Simulation summary

According to DFT-PBEsol, orthorhombic CaSrHf₂O₆ (Amm2) has a hole eff. mass (directional harmonic avg.) of 1.265 m0.

At the DFT-PBEsol level, monoclinic GaSc₂BN₄ (Pm) shows a hole eff. mass (directional harmonic avg.) of 1.135 m0.

At the revPBE level, trigonal YGaN₂ (P3m1) (remark: doubtful) shows a hole eff. mass (directional harmonic avg.) of 1.753 m0.

According to DFT-r2SCAN, tetragonal ordered Mg₀.₅Zn₀.₅O (P4̄m2) has a hole eff. mass (directional harmonic avg.) of 0.917 m0.

At the PBE+D3 level, cubic Ca₃PCl₃ shows a hole eff. mass (directional harmonic avg.) of 0.436 m0.

According to PBE+D3, LiBaGaP2 (I-4m2) (+1% uniaxial strain along [001]) has a hole eff. mass (directional harmonic avg.) of 0.299 m0, an elastic strain energy of 0.510 meV atom⁻¹ and a uniaxial stress σ (positive in tension) of 0.814 GPa.

According to DFT-r2SCAN, GeZrO4 (R-3m) has a hole eff. mass (directional harmonic avg.) of 1.503 m0.

At the DFT-r2SCAN level, trigonal ordered In₀.₂₅Ga₀.₇₅S (P3m1) shows a hole eff. mass (directional harmonic avg.) of 0.415 m0.